Calculated properties

Crystal & Symmetry & Case & Theory & Remark & Result \\
\hline
Si (001) (2×1 phase, H-capped elsewhere) & - & band of the wag of GeH2 bonded to two Ge (mixed with the bend of SiH bonded to Ge and two Si; one mode per cell) at the reacting site after the step Ge2H6(g) → Ge2H5* + H* (at the two atoms of one dimer (bare Si and bare Ge)), simulation cell of 2.4 nm² & r2SCAN+rVV10 & not checked against measurements; the product may have lower forms & infrared intensity (per cell, field normal to the surface) 32 km/mol \\
monoclinic ZrO2 & P21/c & Si-C pair (Si_Zr–C_O), lowest-energy configuration for each charge state & r2SCAN & not checked against measurements & relaxation volume (charge +2, Fermi level at the valence band top) -2.7 Å³; relaxation volume (charge +2, Fermi level at the conduction band bottom) -2.5 Å³; slope of the formation energy with tensile biaxial strain in the (001) plane (charge +2, Fermi level at the valence band top) -32 meV/%; slope of the formation energy with tensile strain under uniaxial stress along [100] (charge +2, Fermi level at the valence band top) -40 meV/% \\
aqueous [Sr(NO3)(OH)(H2O)6] & - & distorted dodecahedral, singlet, ligand bound by 1 O; ligand, in any protonation state: nitrate & ωB97M-V/SMD//B3LYP-D4 with no outer waters & - & intrinsic atomic orbital charge on Sr 1.80 e; intrinsic atomic orbital charge on the NO3 ligand -0.90 e; mean intrinsic atomic orbital charge per water ligand -0.05 e; intrinsic atomic orbital charge on the hydroxide ligand -0.60 e; intrinsic atomic orbital charge on the most positive H 0.428 e \\
GaN & - & Li-Fe pair (Li_i–Fe_Ga), charge 0, spin 2, about Cs symmetry, nucleus: Ga with 4 N at 1.91 to 1.96 Å, 3.15 Å from the atom with the most spin, mean of 2 alike & DD-PBE0 on HSE06 geometries & - & quadrupole coupling eQVzz/h of ⁶⁹Ga -8.41 MHz; net spin on the atom (in its Voronoi cell) 0.008 electrons \\
freestanding rutile-type TiO2 (P42/mnm) nanosheet with (110) faces and a thickness of 6 cation layers & - & 1 Hf_Ti in a bare 2×1 cell of 38 Å², dopants in the first subsurface cation layer & r2SCAN+rVV10 & not checked against measurements; the k-mesh can miss a band edge & ionisation energy (face near the dopants) 7.88 eV; ionisation energy (far face) 7.61 eV; electron affinity (face near the dopants) 5.54 eV; electron affinity (far face) 5.26 eV; calculated band gap (counting any surface states) 2.34 eV \\
amorphous phase of In-Ga-Zn-O with 4:1:1 cation stoichiometry & - & Ga atom (bonded to 4 O; to 5 O without the defect; 3.76 Å from the defect) at an O vacancy (charge +2; the missing O was bonded to 3 In; nearest metals In at 2.3 Å, In at 2.5 Å, In at 2.8 Å, In at 3.0 Å and In at 3.1 Å) & LAK on r2SCAN geometries & such values missed their lab check; a learned potential made the glass & quadrupole coupling C_Q of ⁷¹Ga 15.1 MHz \\
β-Si3N4(0001) with 6.0 NH2 and 6.0 NH per nm² & - & reaction N-SiH2(NEt2)* + NH2 → N-SiH2(NEtCHMe)* + NH3 (hydrogen abstraction by a radical; following N-H* + SiH2(NEt2)2 → N-SiH2(NEt2)* + HNEt2; the grafted Si is bonded to one NH of the surface), 1.50 nm² cell & transition-state theory on HSE06-D3(BJ)//r2SCAN+rVV10 & not checked against measurements & log10 of the rate of crossing the barrier in s⁻¹ (from the gas at 1 Torr, per free site, 100 °C) 4.0; log10 of the rate of crossing the barrier in s⁻¹ (from the gas at 1 Torr, per free site, 200 °C) 4.0; log10 of the rate of crossing the barrier in s⁻¹ (from the gas at 1 Torr, per free site, 300 °C) 4.0; log10 of the rate of crossing the barrier in s⁻¹ (from the gas at 1 Torr, per free site, 400 °C) 4.0 \\
protonolysis reaction SiH2I2(g) + CH3CH(CH3)OH(g) → SiHI2OCH(CH3)2(g) + H2(g) & - & - & PBE0-D3(BJ)//ωB97X-D3(BJ) & - & reaction enthalpy at 298 K -97.3 kJ/mol \\
AlCl3F adsorbed on an aluminum-terminated Al3Ta(110) slab precovered with 8.6 fluorine atoms per nm² & - & A = 1.4 nm² & r2SCAN+rVV10//rev-vdW-DF2 & the same calculation in rev-vdW-DF2 missed its lab check on clean surfaces; the surface itself rearranges; an adsorbed state may be short-lived; it binds differently on the clean surface & change in adsorption energy from the clean surface (positive if weaker) 0.48 eV \\
fluorinated (0001)-oriented alpha-phase Al2O3, fluorine areal density 10.2×10¹⁴ cm⁻² & - & ligand transfer F* + SiCl3(CH3) → Cl* + SiFCl2(CH3), which hands Cl to a top Al atom (originally bonded to 2 O and 2 F), cell area 1.37 nm² & HSE06-D3(BJ)//r2SCAN+rVV10 & not checked against measurements; the starting site has a lower form & adsorption energy before reaction (negative if bound) -0.56 eV; reaction energy (from the separated reactants to the separated products) -0.34 eV; reaction energy (from the separated reactants to the adsorbed products, before desorption) -0.58 eV; desorption energy of the gaseous product 0.25 eV \\
4H-SiC & - & B-As pair (B_C–As_Si), 4H polytype, charge +1, spin 1/2, on the quasi-cubic site of C and the quasi-cubic site of Si, about C1 symmetry, nucleus: Si with 3 C at 1.88 to 1.89 Å and 1 B at 1.93 Å, 1.93 Å from the atom with the most spin & HSE06 & probably depends on the cell's size; the isotropic part lacks core polarization & isotropic ²⁹Si hyperfine coupling a 18.7 MHz; axial ²⁹Si hyperfine coupling b (A∥ = a + 2b) 0.33 MHz \\
P-4m2 GaAlAs2 with 3.4×10²⁰ S atoms/cm³ occupying 1.56% of the As positions & - & ordered alloy, periodically repeated neutral dopants, lattice constants fixed at the undoped r2SCAN values, no SOC & LAK on r2SCAN geometries & not checked against measurements; the sampled k-points may miss some valleys & Fermi level above the conduction band edge (undoped host with as many electrons in jellium) 0.313 eV \\